(010) V3W3Cr2 surface (Immm, no. 71), 10.7 Å thick layer / HSE06 / work function 4.9 eV
ordered Sr0.25Ca0.75Zn2 (P3m1, no. 156), neutral H interstitial (H(i)), 36-atom supercell, referenced to the pure elements / LDA (remark: doubtful: it includes the strain energy of another functional's geometry) / defect formation energy -0.5 eV
Ti3Ir2Pd (P4/mmm, no. 123), neutral Ti antisite on the Pd site (Ti(Pd)), periodic cell with 24 atoms / vdW-DF2 / density of states within about 0.4 eV of the Fermi level 1.166 states/eV per atom
Ru3Pt2Ni (Cm), (010) surface, 4.1 Å film / PBEsol / density of states within about 0.2 eV of the Fermi level 1.727 states/eV per atom / spin polarisation near the Fermi level -2.72 % / largest spin moment on one atom 0.650 μB
(010) Ca2SiO4 surface (C2/c, no. 15), 11.0 Å thick layer / HSE06 / theoretical smallest direct gap 5.157 eV
(001) CsTlTeSe2 surface (C2/m, no. 12), 9.0 Å thick layer / HISS (remark: doubtful: it includes the strain energy of another functional's geometry) / surface energy 0.1 J/m2
Mg2La3Cd (Amm2) / PET-OMat-S (machine-learned potential) / volume 30 Å³/atom
ordered In0.5Ga0.5S0.5Te0.5 (R3m, no. 160), 2D sheet, number of layers: 2 / optB88-vdW / mean electron mass 0.16 m_e
Mg2LaPt (Cmcm, no. 63) / PBEsol / elastic Debye temperature 248.6 K
Ti5Hf2C2N5 (P-1, no. 2), S incorporated on the N sublattice (S(N)) (next to 6 Ti), 1 in every 10 substituted / r²SCAN / substitution energy 2.0 eV
Ti4InN2S (P-6m2, no. 187), Tl incorporated on the In sublattice (Tl(In)), 1 in every 4 substituted / LDA / density of states within about 0.4 eV of the Fermi level 0.503 states/eV per atom
Co2PtTe4 (Fd-3m, no. 227), neutral Pt antisite on the Co site (Pt(Co)), 28-atom supercell, referenced to the pure elements / OFR2 (remark: doubtful: it includes the strain energy of another functional's geometry) / defect formation energy -0.5 eV
(100) Ta5Co surface (C2/m, no. 12), 19.2 Å thick layer / HSE12s (remark: doubtful: it includes the strain energy of another functional's geometry) / surface energy 3.2 J/m2
Mg2Sc2Pt3 (R-3m, no. 166) / PBEsol / elastic constant C33 154.2 GPa / elastic constant C44 40.25 GPa / Poisson's ratio (Hill average) 0.332 / longitudinal speed of sound in a polycrystal 4.169 km/s / transverse speed of sound in a polycrystal 2.090 km/s / elastic Debye temperature 265.2 K
Ti3Ir2Pt, thin film exposing the (101) face, film thickness ca. 11 Å, Miller indices {301} in the underlying tetragonal lattice, Rh substitution at the outermost Ir positions / vdW-DF2 / work function 4.5 eV
Mn7As2P2 (Amm2, no. 38) / r²SCAN / mean distance from As to its 8 nearest neighbours 2.486 Å
CrCo5Al4 (P4/mmm, no. 123) / HSE06 (remark: doubtful: it includes the strain energy of another functional's geometry) / energy of formation -0.3 eV/atom
(11-20) AuIn2Sn2Sb surface (R-3m, no. 166), 10.7 Å thick layer / WC (remark: doubtful) / density of states within about 0.2 eV of the Fermi level 0.540 states/eV per atom
Zr6MnSn2 (P-62m, no. 189), neutral Mn antisite on the Sn site (Mn(Sn)), periodic cell with 27 atoms / r²SCAN / largest spin moment on one atom 4.122 μB
Ru2PtAl3, thin film exposing the (101) face, slab thickness ca. 11 Å, Miller indices {310} in the underlying cubic lattice, Ge substitution at the outermost Al positions / r²SCAN / density of states within about 0.2 eV of the Fermi level 0.520 states/eV per atom
PbZn2CdSSe3 (Pmm2) / BLYP / volume 29 Å³/atom
TlIn4I5 (Immm, no. 71) / MACE-MPA-0 (machine-learned potential) / bulk modulus 14 GPa
(010) Nb5Ge surface (Cmmm, no. 65), 20.3 Å thick layer / PBEsol / density of states within about 0.2 eV of the Fermi level 1.018 states/eV per atom
Zr3Pt5 (P4/mmm, no. 123), Na incorporated on the Zr sublattice (Na(Zr)) (14-fold site), 1 in every 12 substituted / PBEsol (remark: doubtful) / substitution energy 3.1 eV